Simulation summary

At the PW91 level, PbTiS3 (space group Pm-3m) (at 1.5 GPa) shows a N(E) within ~0.2 eV of E_F of 0.303 states/eV per atom.
At the PBE level, Cd1 Hg1 Te2 (space group P-6m2, #187) (starting from the Amm2 structure) (remark: doubtful) shows a N(E) within ~0.2 eV of E_F of 0.228 states/eV per atom.
According to PBEsol, Ta2Nb4CN2 (space group C2) (-1% uniaxial strain along [001]) has a N(E) within ~0.2 eV of E_F of 0.321 states/eV per atom, an energy difference ΔE with respect to the unstrained lattice of 1.613 meV per atom and an axial stress under uniaxial loading (tensile positive) of -3.813 GPa.
At the PBEsol level, HfAg5Sn2 (space group Pmm2) (-1% biaxial strain in the (100) plane) shows a N(E) within ~0.2 eV of E_F of 0.434 states/eV per atom, an energy difference ΔE with respect to the unstrained lattice of 1.870 meV per atom and a mean in-plane normal stress in the tension-positive convention of -1.588 GPa.
According to PBE, Co1 Fe1 Mn1 Ni5 (space group Pmm2, #25) (+3.6% (001) biaxial strain, out-of-plane dimension fixed) has a N(E) within ~0.2 eV of E_F of 0.730 states/eV per atom, a DOS spin polarization near E_F of -37.78 % and a largest single-site spin moment (m_max) of 3.233 Bohr magnetons.
According to LDA, Al5 Ti3 (space group Pmmm, #47) (uniaxial strain ∥ [100]: +2%) has a N(E) within ~0.2 eV of E_F of 0.599 states/eV per atom.
At the r²SCAN level, Hg1 O2 Pb1 (space group Pmma, #51) shows a N(E) within ~0.2 eV of E_F of 0.200 states/eV per atom.
According to r²SCAN, C1 Si3 (space group R3m, #160) has a N(E) within ~0.2 eV of E_F of 0.155 states/eV per atom and an average band velocity magnitude at E_F of 6.685 10⁵ m/s.
According to PBEsol, Cu1 La1 O3 Rb1 (space group Imm2, #44) (under 4 GPa) has a N(E) within ~0.2 eV of E_F of 0.150 states/eV per atom.
At the LDA level, Ge2 Hf1 Si2 Ti3 (space group Pm, #6) (under uniaxial strain of +2% in the [100] direction, other dimensions fixed) shows a N(E) within ~0.2 eV of E_F of 0.301 states/eV per atom.
According to revPBE, Ru (ruthenium metal) ((10-10)-plane biaxial strain: -1.6%) has a N(E) within ~0.2 eV of E_F of 0.790 states/eV per atom and an average band velocity magnitude at E_F of 6.832 10⁵ m/s.
According to LDA, ZnSiN2 (zinc silicon nitride) (space group P-6m2, #187) has a N(E) within ~0.2 eV of E_F of 0.270 states/eV per atom.
According to PBE+D3(BJ), S3 Se1 V1 W1 (space group P3m1, #156) has a N(E) within ~0.2 eV of E_F of 0.342 states/eV per atom, a DOS spin polarization near E_F of -45.27 % and a largest single-site spin moment (m_max) of 0.684 Bohr magnetons.
At the PBEsol level, Si4 Ti1 Zr1 (space group F222, #22) (under uniaxial strain of +1.6% in the [010] direction, other dimensions fixed) shows a N(E) within ~0.2 eV of E_F of 0.363 states/eV per atom.
At the PBEsol level, FePdNi2 (space group R3m) (-2% uniaxial strain along [0001]) shows a N(E) within ~0.2 eV of E_F of 1.213 states/eV per atom, an average band velocity magnitude at E_F of 2.603 10⁵ m/s, a DOS spin polarization near E_F of -67.58 %, a largest single-site spin moment (m_max) of 2.684 Bohr magnetons, an energy difference ΔE with respect to the unstrained lattice of 5.031 meV per atom and an axial stress under uniaxial loading (tensile positive) of -6.537 GPa.
At the MS2 level, cubic perovskite BaCrO3 (space group Pm-3m) (remark: not the ground state) shows a N(E) within ~0.2 eV of E_F of 0.703 states/eV per atom, a DOS spin polarization near E_F of 100 % and a largest single-site spin moment (m_max) of 2.005 Bohr magnetons.
According to LDA, Al1 In1 Ni2 (space group P4/mmm, #123) has a N(E) within ~0.2 eV of E_F of 0.418 states/eV per atom and an average band velocity magnitude at E_F of 7.247 10⁵ m/s.
At the PBEsol level, zincblende tantalum monocarbide shows a N(E) within ~0.2 eV of E_F of 0.353 states/eV per atom and an average band velocity magnitude at E_F of 7.052 10⁵ m/s.
According to LDA, Ni1 Ru2 Si6 (space group P-3m1, #164) has a N(E) within ~0.2 eV of E_F of 0.404 states/eV per atom.
At the SCAN level, NiAs-type chromium monotelluride (under uniaxial strain of +2% in the [11-20] direction, other dimensions fixed) shows a N(E) within ~0.2 eV of E_F of 0.350 states/eV per atom, an average band velocity magnitude at E_F of 4.584 10⁵ m/s, a DOS spin polarization near E_F of 100 % and a largest single-site spin moment (m_max) of 4.000 Bohr magnetons. Measurements on unstrained CrTe (NiAs type, P63/mmc) find an ordered moment of 2.45 μB (for Cr).
According to rSCAN, C1 N1 Ta1 V1 (space group Pmm2, #25) (uniaxial strain ∥ [100]: +1.5%) has a N(E) within ~0.2 eV of E_F of 0.647 states/eV per atom.
At the AM05 level, rock-salt YAs (space group Fm-3m) shows a N(E) within ~0.2 eV of E_F of 0.119 states/eV per atom, a Hill-averaged shear modulus G_H of 53.13 GPa, a Young's modulus E in the Hill approximation of 130.8 GPa, an elastic constant C11 of 196.5 GPa, an elastic constant C12 of 23.46 GPa and an elastic constant C44 of 37.90 GPa.
According to PBEsol, Ge1 Mo1 Si1 (space group Cmcm, #63) (+1.12% shear, axes [100] and [010]) has a N(E) within ~0.2 eV of E_F of 0.123 states/eV per atom, an energy difference ΔE with respect to the unstrained lattice of 0.973 meV per atom and a σ_shear of 1.977 GPa.
According to LAK, C1 Nb2 O1 (space group P-6m2, #187) (+4.5% shear, axes [11-20] and [1-100]) has a N(E) within ~0.2 eV of E_F of 0.075 states/eV per atom.